DFT results

[r2SCAN+D3(BJ)-ATM] Bi₄PdRh (space group #10) (remark: doubtful: the cell and its end members may not have kept one structure): energy of mixing from Bi2Pd and Bi2Rh in the I4/mmm structure = -18.33 meV/atom
[PET-MAD-S 1.6 (machine-learned potential)] Bi₈Pd₃Rh (space group #12) (remark: doubtful: the cell and its end members may not have kept one structure): energy of mixing from Bi2Pd and Bi2Rh in the I4/mmm structure = -2.574 meV/atom